{"formula": "atomic I adsorbed on Si-terminated Mo3Si(110) precovered with 8.9 Si per nm²", "case": "1.35 nm² cell", "xc": "RPBE//rev-vdW-DF2", "remark": "the same calculation in rev-vdW-DF2 missed its lab check on clean surfaces", "ΔE_ads (negative for stable adsorption) [eV]": -2.05, "shift in adsorption energy vs. the clean surface (positive if weaker) [eV]": -0.03}
{"formula": "Cu(111) (clean surface)", "case": "reaction Ru(EtCp)2 → C14H17Ru* + H* (by C-H scission; Ru(EtCp)2 = bis(ethylcyclopentadienyl)ruthenium) at a full inhibitor layer of butylphosphonic acid (bound by BuPO3H2 → PC4H10O3* + ½ H2; 5.4 per nm²), less one molecule per cell,, 1.48 nm² cell", "xc": "r2SCAN+rVV10", "remark": "an unconfirmed saddle; the inhibitors move aside, over an unknown barrier; the reference layer relaxed to a lower form", "reacting C-H distance at the transition state [angstrom]": 1.92, "reacting H-Cu distance at the transition state [angstrom]": 1.56, "reacting C-Cu distance at the transition state [angstrom]": 2.15}